ordered Ta0.25Nb0.75 (Fm-3m) ((001) in-plane biaxial strain of +1%) was studied in LDA, where its density of states within about 0.2 eV of the Fermi level equals 1.469 states/eV per atom and its mean Fermi velocity equals 5.277 10⁵ m/s.
Within PET-MAD-S 1.6 (machine-learned potential), TiRu3Al6 (Amm2) ((010) in-plane biaxial strain of +2%, no out-of-plane cell relaxation) is found to have an energy relative to the unstrained cell of 12.33 meV/atom and a mean in-plane stress, positive in tension of 6.651 GPa.
Within PET-OMAD-S (machine-learned potential), Ag4AsI (I4/mmm) (remark: without LO-TO splitting) is found to have a highest zone-center phonon frequency of 188 cm-1.
MoRu2IrO8 (Cmm2) was studied in PET-OMat-S (machine-learned potential), where its shear modulus (Hill average) equals 96.52 GPa and its Young's modulus (Hill average) equals 254.5 GPa.
AuCu3Sn4 (C2/m) ((001) in-plane biaxial strain of +0.8%) was studied in r2SCAN, where its density of states within about 0.2 eV of the Fermi level equals 0.310 states/eV per atom, its energy relative to the unstrained cell equals 1.161 meV/atom and its mean in-plane stress, positive in tension equals 1.170 GPa.
HfSnGe2O8 (Cmm2) (-1.2% biaxial strain in the (010) plane) was studied in LDA, where its calculated band gap equals 1.81 eV.
SnWS4 (P2/m) (at 2 GPa) was studied in rev-vdW-DF2, where its calculated band gap equals 0.00 eV.
scandia (C2/m) (-3.6% axial strain along [001] at fixed cross-section) was studied in PET-OMat-S (machine-learned potential), where its energy relative to the unstrained cell equals 13.14 meV/atom and its uniaxial stress, positive in tension equals -9.857 GPa.
TiAgSi2 (P4/nmm) was studied in PBE (remark: doubtful: it includes the strain energy of another functional's geometry), where its formation energy equals -0.21 eV/atom.
Within PBEsol, ZrPdSi2 (Pmc21) is found to have a density of states within about 0.2 eV of the Fermi level of 0.506 states/eV per atom.
Within PBEsol, a sheet of Ge2SbScSe5 (biaxially strained in plane by -1%) (remark: doubtful) is found to have a mean electron effective mass of 0.28 m_e.
tetragonal zircon BiVO4 (I41/amd) (-1.2% uniaxial strain along [110]) was studied in GLLB-SC, where its hole mass (harmonic mean over directions) equals 0.884 m_e.